{"compound": "*CH₃CH(CH₃)NH₂ → *CH₃CH(CH₃)NH + *H on CoSi₂(111) (Si-terminated)", "method": "RPBE//rev-vdW-DF2", "remark": "not checked against measurements", "reaction energy with each species adsorbed separately [eV]": -0.12}
{"compound": "clean (0001) facet of Ru", "system": "reaction HfCp2Cl2 → Hf(C5H5)2Cl* + Cl* (HfCp2Cl2 = dichlorobis(cyclopentadienyl)hafnium) at a full inhibitor layer of butanethiol (bound by BuSH → C4H9S* + ½ H2; 5.7 per nm²), less one molecule per cell,, in-plane cell area 1.57 nm²", "method": "r²SCAN+rVV10", "remark": "not checked against measurements; a product has no bond to the surface, and might desorb", "energy of the adsorbed products relative to the separated reactants [eV]": 0.40}
{"compound": "Al(C₂H₅)₂F* → Al(C₂H₅)F* + C₂H₅* on Al/Ir-terminated IrAl(110)", "method": "RPBE//rev-vdW-DF2", "remark": "this method puts whole depositions too far uphill", "reaction energy with each species adsorbed separately [eV]": -0.43}
{"compound": "the reaction Rh(CH3)Cl2* + H* → RhCl2* + CH4* on Rh(111)", "method": "r²SCAN+rVV10//rev-vdW-DF2", "remark": "this method puts whole depositions too far uphill; the slab's lower magnetic state isn't used", "reaction energy with each species adsorbed separately [eV]": -0.01}
{"compound": "CNH₂(ads) → CNH(ads) + H(ads) on Al-terminated γ-TiAl(110)", "method": "RPBE//rev-vdW-DF2", "remark": "not checked against measurements", "reaction energy with each species adsorbed separately [eV]": -0.16}
{"compound": "Langmuir–Hinshelwood step Al(CH₃)₃* + MoO₂Br₂* → Al(CH₃)₃Br* + MoO₂Br* on Mo(111)", "method": "rev-vdW-DF2", "remark": "this method puts whole depositions too far uphill", "reaction energy with each species adsorbed separately [eV]": 1.47}
{"compound": "CH₃OH(a) → CH₃O(a) + H(a) on the Si-terminated (112) face of the tetragonal polymorph of MoSi₂", "method": "RPBE//rev-vdW-DF2", "remark": "not checked against measurements", "reaction energy with each species adsorbed separately [eV]": -1.35}
{"compound": "reaction Co(EtCp)2* + O* → Co(cyclo[C(CHCH3)CHCHCHCH])(EtCp)* + OH* on Co(0001)", "method": "rev-vdW-DF2", "remark": "this method puts whole depositions too far uphill", "reaction energy with each species adsorbed separately [eV]": -0.43}
{"compound": "amorphous HfO2 with 6.7 OH per nm²", "system": "reaction [C6H6N]* + HfI4 → I* + [C6H6N]HfI3 at a full inhibitor layer of aniline (bound by aniline + OH* → C6H6N* + H2O; 4.2 per nm²), less one molecule per cell,, 1.19 nm² cell", "method": "optB88-vdW//r²SCAN+rVV10", "remark": "not checked against measurements; in the adsorbed product the ligand only bridges to the surface; one patch of a glass that a learned potential made", "energy of the adsorbed products relative to the separated reactants [eV]": -0.17}
{"compound": "the reaction MoH(Cp)* → Mo(Cp)* + H* on Mo/N-terminated β-Mo2N(001)", "method": "RPBE//rev-vdW-DF2", "remark": "this method puts whole depositions too far uphill", "reaction energy with each species adsorbed separately [eV]": 0.09}
{"compound": "amorphous Al₂O₃ surface bearing 7.2 OH groups per nm²", "system": "reaction O-H* + WCl5 → O-WCl4* + HCl at a full inhibitor layer of (dimethylamino)trimethylsilane (bound by SiMe3(NMe2) + H* → SiC3H9* + C2H7N; 2.7 per nm²), less one molecule per cell,, in-plane cell area 1.11 nm²", "method": "rev-vdW-DF2//r²SCAN+rVV10", "remark": "not checked against measurements; one patch of a glass that a learned potential made; the slab has a lower form", "energy of the adsorbed products relative to the separated reactants [eV]": -1.76, "ΔE_rxn (separated reactants → separated products) [eV]": -1.32}
{"compound": "methylated amorphous SiO₂ as a model for SiOCH, with 2.8 Si–CH₃ nm⁻² and 1.4 OH nm⁻²", "system": "reaction O-H* + HfCp(NMe2)3 → O-Hf(C5H5)(NMe2)2* + HNMe2 (HfCp(NMe2)3 = (cyclopentadienyl)tris(dimethylamido)hafnium), in-plane cell area 1.45 nm²", "method": "HSE06-D3(BJ)//r²SCAN+rVV10", "remark": "not checked against measurements; one patch of a glass that a learned potential made; the slab may have a lower form", "energy of the adsorbed products relative to the separated reactants [eV]": -2.17, "ΔE_rxn (separated reactants → separated products) [eV]": -1.67, "reaction energy for desorption of the gaseous product [eV]": 0.50}
{"compound": "Ta(NH₃)Cl* → Ta(HCl)(NH₂)* on the N-terminated ε-TaN(101̄1) surface", "method": "optB88-vdW//rev-vdW-DF2", "remark": "this method puts whole depositions too far uphill", "reaction energy with each species adsorbed separately [eV]": 1.58}
{"compound": "decomposition of surface-bound RuCl₂(CO)₂ to surface-bound RuCl₂(CO) and CO on aluminum-terminated RuAl(100)", "method": "RPBE//rev-vdW-DF2", "remark": "this method puts whole depositions too far uphill", "reaction energy with each species adsorbed separately [eV]": 0.53}
{"compound": "decomposition of surface-bound Al(CH₃)₂Cl₂ to surface-bound Al(CH₃)Cl₂ and CH₃ on aluminum-terminated Al₃Ta(110)", "method": "rev-vdW-DF2", "remark": "this method puts whole depositions too far uphill", "reaction energy with each species adsorbed separately [eV]": -0.44}
{"compound": "the reaction CHCHCHCHCH* + O* → CHCHCHCHC* + OH* on Ir(111)", "method": "rev-vdW-DF2", "remark": "not checked against measurements", "reaction energy with each species adsorbed separately [eV]": -0.01}
{"compound": "H-covered Si(111)", "system": "reaction SiH2(g) + H* → SiH3* (insertion in a surface bond) at a surface Si atom, 1.15 nm² cell", "method": "rev-vdW-DF2//r²SCAN+rVV10", "remark": "not checked against measurements; a structure isn't fully relaxed", "E(product) − E(separated reactants) [eV]": -2.77}
{"compound": "Co(PF₂)(PF₃)* → Co(PF₂)* + PF₃* on Al/Co-terminated CoAl(110)", "method": "rev-vdW-DF2", "remark": "this method puts whole depositions too far uphill", "reaction energy with each species adsorbed separately [eV]": -0.07}
{"compound": "C6* chain scission to 2 CCC* over Al-terminated Al₃Ti(110)", "system": "chain-C6: a chain of bare carbon atoms", "method": "optB88-vdW//rev-vdW-DF2", "remark": "not checked against measurements", "reaction energy with each species adsorbed separately [eV]": -2.00}
{"compound": "H-transfer step from adsorbed CH₃C(C)CH to the Ni(111) surface, CH₃C(C)CH* → CH₃C(C)C* + H*", "method": "RPBE//rev-vdW-DF2", "remark": "not checked against measurements", "reaction energy with each species adsorbed separately [eV]": 0.17}
{"compound": "bare Cu(111)", "system": "reaction WCl5 → WCl4* + Cl*, 0.88 nm² cell", "method": "rev-vdW-DF2//r²SCAN+rVV10", "remark": "not checked against measurements", "energy of the adsorbed products relative to the separated reactants [eV]": -2.16}
{"compound": "AlN(0001) with a mixed 3:1 NH₂:NH₃ termination, one group on every top Al atom", "system": "reaction N-H* + Ru(C6H6)(chd) → N-Ru(chd)(C6H6·H)* (Ru(C6H6)(chd) = (benzene)(1,3-cyclohexadiene)ruthenium), in-plane cell area 1.00 nm²", "method": "ωB97M-V//r²SCAN+rVV10", "remark": "not checked against measurements; the polar slab has an unscreened field", "energy of the adsorbed products relative to the separated reactants [eV]": 2.20}
{"compound": "the reaction AlCpCl2* → AlCpCl* + Cl* on Al/Sc-terminated Al3Sc(111)", "method": "r²SCAN+rVV10//rev-vdW-DF2", "remark": "this method puts whole depositions too far uphill", "reaction energy with each species adsorbed separately [eV]": -0.13}
{"compound": "pristine bixbyite In₂O₃(111) surface", "system": "ligand transfer O* + SOCl2 → O-SOCl* + Cl*, which hands Cl to a top In atom (originally bonded to 5 O), 1.78 nm² slab cell", "method": "ωB97M-V//r²SCAN+rVV10", "remark": "not checked against measurements; the ligand ends on another atom", "energy of the product relative to the separated reactants [eV]": -2.81, "ΔE (separated reactants → product, best site) [eV]": -3.11}